| compound | space group | system | theory | remark | result | lab value |
|---|---|---|---|---|---|---|
| higher manganese silicide Mn4Si7 | - | +0.8% uniaxial strain along [001] | PBEsol | without LO-TO splitting | highest phonon wavenumber at q = 0 (without LO–TO splitting) 539 cm⁻¹ | - |
| F6KRe | R-3m, #166 | - | PBEsol | doubtful: the average over energy may be far from the value at the Fermi level itself, and can even change the other way | electronic density of states near the Fermi level (within about 0.2 eV) 0.959 states/eV per atom | - |
| LaPtSbO6 | P312 | -1.6% biaxial strain in the (10-10) plane | B3LYP | - | calculated electronic band gap 4.50 eV | - |
| CuInO3SSr2 | P4/nmm, #129 | - | PBEsol | - | lowest photon energy hν with α ≥ 10 μm⁻¹ 2.723 eV; reflectance at 589 nm 19.92 %; index of refraction at 589 nm 2.603; absorption index k at 589 nm 0.147; index of refraction at 193 nm 2.540; absorption index k at 193 nm 1.386 | - |
| GeGaBiSe | P3m1 | - | rev-vdW-DF2 | without LO-TO splitting | highest phonon wavenumber at q = 0 (without LO–TO splitting) 265 cm⁻¹ | - |
| Au4Pd3 | Immm, #71 | - | mBEEF | - | electronic density of states near the Fermi level (within about 0.2 eV) 0.457 states/eV per atom | - |
| Cd4SSe3TeZn | C2, #5 | +1.6% uniaxial strain along [010] | PBEsol | - | calculated smallest direct gap 0.499 eV | - |
| CoAl5 | P4/mmm | - | HSE06 | - | electronic density of states near the Fermi level (within about 0.2 eV) 0.274 states/eV per atom | - |
| Sr3TiAl2O9 | P-3m1 | +1% uniaxial strain along [0001] | r2SCAN | - | electronic density of states near the Fermi level (within about 0.4 eV) 0.539 states/eV per atom; ΔE vs. the undeformed cell 0.853 meV per atom; axial stress under uniaxial loading (tensile positive) 2.707 GPa | - |
| Heusler Co2GeMn | - | +3% biaxial strain in the (001) plane | PBEsol+SOC | - | electronic density of states near the Fermi level (within about 0.2 eV) 0.340 states/eV per atom; maximum local spin moment 3.022 μB; magnitude of the largest atomic orbital magnetic moment 0.030 μB | unstrained Co2GeMn (L21, Fm-3m): ordered moment = 3.6 μB (for Mn) |
| Fe5Co2Ni5 | C2/m | +1.12% shear strain between [010] and [001] | r2SCAN | - | avg. NN distance rNN 2.446 angstrom; minimum first-shell coordination distance d_min of Co 2.422 angstrom; maximum distance from Co to its first-shell neighbors 2.600 angstrom | - |
| HfMo2Se8 | P-3m1 | - | r2SCAN+D3(BJ) | - | formation enthalpy -0.35 eV/atom | - |
| C9H5N | P-1 | at 3 GPa | rVV10 | doubtful | electron band mass 3.00 m_e | - |
| Y2Ni4AlGe3 | P-4m2 | -3% uniaxial strain along [100] | r2SCAN | - | c 10.04 angstrom; density ρ 7.018 g/cm³; avg. NN distance rNN 2.485 angstrom; minimum first-shell coordination distance d_min of Y 3.010 angstrom; maximum distance from Y to its first-shell neighbors 3.236 angstrom; mean lateral strain ε_lat 0.927 % | - |
| C6FeMnN6Rb2 | Fm-3m, #225 | - | SevenNet-0 (machine-learned potential) | - | mean atomic volume 15.8 Å³/atom | - |
| FeMg4Ni4Ru3Ta4 | P-43m, #215 | - | PBEsol | - | formation enthalpy -0.17 eV/atom | - |